First-principles data

AlZnLa [P4/nmm, no. 129]; PET-OMAD-S (machine-learned potential); formation energy: -0.41 eV per atom